DFT results

We ran PBEsol on the band of the Si-O stretch of OH bonded to Si (mixed with the bend of OH bonded to Si; motion of the slab's own bonds; 5 modes per cell) at the reacting site before the step O-H* + Ru(EtCp)(dmpd) → O-Ru(dmpd)* + EtCpH (dmpd = 2,4-dimethylpentadienyl) on low-cristobalite SiO₂(101) (single-silanol coverage: 4.9 nm⁻²) (cell area 1.6 nm²) (remark: such values missed their lab check in r2SCAN+rVV10) and found that its intensity-weighted band center in the harmonic approximation is 905 cm⁻¹.